With r2SCAN+rVV10, we obtain for CeYSe3 in Cmcm a formation energy of -2.21 eV per atom.
Calculations on Sc3InO2 in Pmmn with DFT (r2SCAN) yield a states at the Fermi level of 0.32 per eV per atom.
Calculations on Ca4Sb2N in I4/mmm with r2SCAN+rVV10 yield a plasma frequency of 2.47 eV, a rms Fermi velocity of 3.87 ×10⁵ m/s, a resistivity times mean free path of 32.7 ×10⁻¹⁶ Ω m², a lowest plasma frequency of 2.06 eV, a highest plasma frequency of 2.66 eV and a resistivity times mean free path along best axis of 28.6 ×10⁻¹⁶ Ω m².
Calculations on K2Ti(OH)6 in R-3 with r2SCAN+rVV10 yield a mean Bader charge (K) of 0.86 e, a mean Bader charge (Ti) of 2.42 e, a mean Bader charge (O) of -1.25 e and a mean Bader charge (H) of 0.56 e.
Calculations on C6H10N2Na2O10S2Zn in P21/c with r2SCAN+rVV10 yield a bulk modulus of 29 GPa.
With r2SCAN+rVV10, we obtain for BiMnSe3 in P21/m a mean Bader basin volume (Bi) of 24.1 Å³, a mean Bader basin volume (Mn) of 11.5 Å³ and a mean Bader basin volume (Se) of 30.2 Å³.
Calculations on CsTlTiCl6 in P312 with r2SCAN+rVV10 yield a mean Bader basin volume (Cs) of 38.9 Å³, a mean Bader basin volume (Tl) of 32.3 Å³, a mean Bader basin volume (Ti) of 8.3 Å³ and a mean Bader basin volume (Cl) of 33.2 Å³.
Calculations on ZrRh2 in P63/mmc with DFT (r2SCAN) yield a states at the Fermi level per eV per atom of its element (Zr 4d) of 0.25 and a states at the Fermi level per eV per atom of its element (Rh 4d) of 0.55.
With r2SCAN+rVV10, we obtain for Cu2As2Se5 in C2/m an elastic constant (C46) of -2.5 GPa.
With DFT (r2SCAN), we obtain for Li6NClF2 in C2/m a nearest neighbours (Li–F) of 1.85 Å, a nearest neighbours (Li–N) of 1.91 Å and a nearest neighbours (Li–Cl) of 2.44 Å.
With r2SCAN+rVV10, we obtain for K2Mg2SbP in P4mm an electron mass (in the ab plane) of 0.28 m_e and an electron mass (along c) of 0.27 m_e.
Calculations on Na2CoCl4 in Pnma with r2SCAN+U yield a volume of 25.1 Å³ per atom.
With r2SCAN+U, we obtain for Na3NiSc2O6 in C2/m a hole mass (at 3° from a) of 6.0 m_e, a hole mass (along b) of 19 m_e and a hole mass (at 3° from the normal to the ab plane) of 25 m_e.
With DFT (r2SCAN), we obtain for Co4AgAl5 in P4/mmm an elastic constant (C11) of 285 GPa, an elastic constant (C12) of 94.5 GPa, an elastic constant (C13) of 110 GPa, an elastic constant (C33) of 214 GPa, an elastic constant (C44) of 110 GPa and an elastic constant (C66) of 125 GPa.
With DFT (r2SCAN), we obtain for Ni4Zn in I4/m an elastic constant (C11) of 286 GPa, an elastic constant (C12) of 136 GPa, an elastic constant (C13) of 164 GPa, an elastic constant (C33) of 259 GPa, an elastic constant (C44) of 125 GPa and an elastic constant (C66) of 94.6 GPa.
Calculations on BaLaPd2 in P21/m with DFT (r2SCAN) yield an elastic constant (C11) of 60.2 GPa, an elastic constant (C12) of 42.2 GPa, an elastic constant (C13) of 28.6 GPa, an elastic constant (C22) of 59.6 GPa, an elastic constant (C23) of 41.4 GPa and an elastic constant (C33) of 67.3 GPa.
Calculations on Nb4MoIr5 in P4/mmm with DFT (r2SCAN) yield a states at Fermi level with spin-orbit coupling of 0.78 per eV per atom.
Calculations on MgPdAl2 in Cmcm with DFT (r2SCAN) yield a states at the Fermi level of 0.28 per eV per atom.
Calculations on La8Bi3AsTe4 in R-3m with r2SCAN+rVV10 yield a band centre from the Fermi level (filled shells, Bi 6p) of -2.33 eV, an electrons per atom (filled shells, As 4s) of 1.5, a band centre from the Fermi level (filled shells, As 4s) of -10.62 eV, an electrons per atom (filled shells, As 4p) of 3.8, a band centre from the Fermi level (filled shells, As 4p) of -2.65 eV and an electrons per atom (filled shells, Te 5s) of 1.6.
Calculations on Fe2GaO4 in C2/c with r2SCAN+U yield a bulk modulus of 197 GPa.
In experiments on PbZrO3 (Pbam), the bulk modulus is 102 GPa. With DFT (r2SCAN), we obtain for PbZrO3 in Pba2 a calculated least direct gap slope with log volume of 2.01 eV and a hydrostatic bulk modulus of 127 GPa.
Calculations on Sc2Ni2Ga in C2/c with DFT (r2SCAN) yield an interband ε2 (0.5 eV) of 80, an interband ε2 (0.75 eV) of 47, an interband ε2 (1 eV) of 38, an interband ε2 (1.25 eV) of 30, an interband ε2 (1.5 eV) of 25 and an interband ε2 (2 eV) of 18.
Calculations on RbAuNpSe3 in Cmcm with r2SCAN+rVV10 yield a distance to the next valence band of its spin of 0.00 eV.
Calculations on Sc4Co3Ga in P4/mmm with DFT (r2SCAN) yield a plasma frequency of 4.04 eV, a rms Fermi velocity of 4.49 ×10⁵ m/s, a resistivity times mean free path of 14.9 ×10⁻¹⁶ Ω m², a lowest plasma frequency of 3.93 eV, a highest plasma frequency of 4.09 eV and a resistivity times mean free path along best axis of 14.4 ×10⁻¹⁶ Ω m².